Calculated properties

With r2SCAN+D3(BJ), we obtain for germanium(IV) oxide (GeO2) (#164) (remark: doubtful: it includes the strain energy of another functional's geometry) an energy relative to the rutile phase of 180.1 meV/atom.